DFT results

a single Rh adatom at an A step (with a square microfacet) of Cu(111) | transition-state theory on PBEsol with r²SCAN+rVV10's prefactor (remark: the same calculation in r2SCAN+rVV10 missed its lab check on barriers; the adatom is metastable, as it's lower once it enters or rearranges the surface) | single-path rate of adatom descent at the step via the hopping mechanism at 25 °C 1.5e-07 s⁻¹ | single-path rate of adatom descent at the step via the hopping mechanism at 100 °C 0.0011 s⁻¹ | single-path rate of adatom descent at the step via the hopping mechanism at 250 °C 28 s⁻¹ | single-path rate of adatom descent at the step via the hopping mechanism at 400 °C 7900 s⁻¹
Ir/Ir(111), single adatom at an A-type step with alternating Ir and Ti edge atoms | transition-state theory on RPBE with r²SCAN+rVV10's prefactor (remark: the same calculation in r2SCAN+rVV10 missed its lab check on barriers; the added element's arrangement is assumed) | single-path rate of adatom descent at the step via the hopping mechanism at 25 °C 2.5 s⁻¹ | single-path rate of adatom descent at the step via the hopping mechanism at 100 °C 650 s⁻¹ | single-path rate of adatom descent at the step via the hopping mechanism at 250 °C 370000 s⁻¹ | single-path rate of adatom descent at the step via the hopping mechanism at 400 °C 1.2e+07 s⁻¹